Computed values

crystal & symmetry & method & result \\
\hline
Tl$_{2}$InVF$_{6}$ & P-1, No. 2 & r2SCAN+U & average Bader charge of Tl 0.86 e; average Bader charge of In 0.98 e; average Bader charge of V 2.10 e; average Bader charge of F -0.80 e \\
Li$_{8}$Zn$_{2}$Ge$_{3}$ & R-3c, No. 167 & r2SCAN & average Bader charge of Li 0.85 e; average Bader charge of Zn -0.32 e; average Bader charge of Ge -2.05 e \\
La$_{2}$NiInO$_{6}$ & P2$_{1}$/c, No. 14 & r2SCAN+U & average Bader charge of La 2.15 e; average Bader charge of Ni 1.46 e; average Bader charge of In 1.92 e; average Bader charge of O -1.28 e \\
Ba$_{5}$Bi$_{5}$Sb$_{2}$ & C2/m, No. 12 & r2SCAN+rVV10 & average Bader charge of Ba 1.26 e; average Bader charge of Bi -0.92 e; average Bader charge of Sb -0.84 e \\
BaAlNbO$_{5}$ & C2/c, No. 15 & r2SCAN & average Bader charge of Ba 1.61 e; average Bader charge of Al 2.56 e; average Bader charge of Nb 2.92 e; average Bader charge of O -1.42 e \\
Y$_{3}$PdGa$_{3}$Si$_{2}$ & P-62m, No. 189 & r2SCAN & average Bader charge of Y 1.59 e; average Bader charge of Pd -1.19 e; average Bader charge of Ga -0.20 e; average Bader charge of Si -1.49 e \\
V3Cr13 & Amm2 & r2SCAN & average Bader charge of V 0.40 e; average Bader charge of Cr -0.09 e \\
Hf3GeP2 & Immm & r2SCAN & average Bader charge of Hf 1.75 e; average Bader charge of Ge -1.63 e; average Bader charge of P -1.80 e \\
Zr$_{3}$PdO & Cmcm, No. 63 & r2SCAN & average Bader charge of Zr 1.23 e; average Bader charge of Pd -2.18 e; average Bader charge of O -1.52 e \\
Sr$_{3}$PtZn$_{3}$ & C2/m, No. 12 & r2SCAN & average Bader charge of Sr 1.27 e; average Bader charge of Pt -1.61 e; average Bader charge of Zn -0.74 e \\
Sr$_{2}$AgZn & P4/mmm, No. 123 & r2SCAN & average Bader charge of Sr 1.26 e; average Bader charge of Ag -1.28 e; average Bader charge of Zn -1.24 e \\
Ti$_{5}$FeRh$_{4}$ & P4/mmm, No. 123 & r2SCAN & average Bader charge of Ti 1.39 e; average Bader charge of Fe -1.21 e; average Bader charge of Rh -1.44 e \\
Tl$_{2}$PbAt$_{4}$ & Cmmm, No. 65 & r2SCAN+rVV10 & average Bader charge of Tl 0.50 e; average Bader charge of Pb 0.90 e; average Bader charge of At -0.48 e \\
Ba$_{4}$OS$_{3}$ & Pmm2, No. 25 & r2SCAN+rVV10 & average Bader charge of Ba 1.46 e; average Bader charge of O -1.48 e; average Bader charge of S -1.45 e \\
NiV$_{2}$O$_{6}$ & P4$_{2}$/mnm, No. 136 & r2SCAN+U & average Bader charge of Ni 1.41 e; average Bader charge of V 2.41 e; average Bader charge of O -1.04 e \\
Cs$_{2}$Pd(SeO$_{3}$)$_{2}$ & C2/m, No. 12 & r2SCAN & average Bader charge of Cs 0.89 e; average Bader charge of Pd 0.93 e; average Bader charge of Se 1.96 e; average Bader charge of O -1.11 e \\
CsRbGa$_{2}$H$_{8}$ & R-3m, No. 166 & r2SCAN & average Bader charge of Cs 0.84 e; average Bader charge of Rb 0.87 e; average Bader charge of Ga 1.02 e; average Bader charge of H -0.47 e \\
NdNi2Si2 & I4/mmm & r2SCAN & average Bader charge of Nd 1.57 e; average Bader charge of Ni -0.54 e; average Bader charge of Si -0.24 e \\
Ga7Te10 & R32 & r2SCAN+rVV10 & average Bader charge of Ga 0.65 e; average Bader charge of Te -0.46 e \\
Rh$_{2}$ZrSn & Pmmn, No. 59 & r2SCAN & average Bader charge of Rh -0.97 e; average Bader charge of Zr 1.68 e; average Bader charge of Sn 0.27 e \\
La$_{2}$NiO$_{4}$ & Cmce, No. 64 & r2SCAN+U & average Bader charge of La 2.10 e; average Bader charge of Ni 1.26 e; average Bader charge of O -1.36 e \\
C$_{6}$H$_{4}$ClNO$_{3}$ & P2$_{1}$/c, No. 14 & r2SCAN+rVV10 & average Bader charge of C 0.62 e; average Bader charge of H 0.37 e; average Bader charge of O -1.24 e; average Bader charge of N -1.33 e; average Bader charge of Cl -0.21 e \\
Sr$_{2}$AgIn$_{8}$ & P4/mmm, No. 123 & r2SCAN & average Bader charge of Sr 1.25 e; average Bader charge of Ag -0.57 e; average Bader charge of In -0.24 e \\
CoNiSi & Pnma & r2SCAN & average Bader charge of Co -0.29 e; average Bader charge of Ni -0.12 e; average Bader charge of Si 0.41 e \\
ScMg2Ga3 & P4/mmm & r2SCAN & average Bader charge of Sc 1.32 e; average Bader charge of Mg 1.55 e; average Bader charge of Ga -1.47 e \\
BiInCl$_{6}$ & C2, No. 5 & r2SCAN+rVV10 & average Bader charge of Bi 1.76 e; average Bader charge of In 1.74 e; average Bader charge of Cl -0.58 e \\
Mg$_{4}$NiSn & Immm, No. 71 & r2SCAN & average Bader charge of Mg 1.45 e; average Bader charge of Ni -2.91 e; average Bader charge of Sn -2.89 e \\
Th$_{6}$RuSn$_{2}$ & P-62m, No. 189 & r2SCAN & average Bader charge of Th 0.86 e; average Bader charge of Ru -1.95 e; average Bader charge of Sn -1.59 e \\
Zr3AlO & Cmcm & r2SCAN & average Bader charge of Zr 1.00 e; average Bader charge of Al -1.51 e; average Bader charge of O -1.49 e \\
MnPd$_{8}$Cu$_{2}$ & C2/m, No. 12 & r2SCAN & average Bader charge of Mn 0.98 e; average Bader charge of Pd -0.19 e; average Bader charge of Cu 0.27 e \\
Hf$_{2}$Cu$_{2}$Sn & Cmmm, No. 65 & r2SCAN & average Bader charge of Hf 1.37 e; average Bader charge of Cu -0.95 e; average Bader charge of Sn -0.84 e \\
Zr5AuBi3 & P63/mcm & r2SCAN & average Bader charge of Zr 1.14 e; average Bader charge of Au -1.47 e; average Bader charge of Bi -1.41 e \\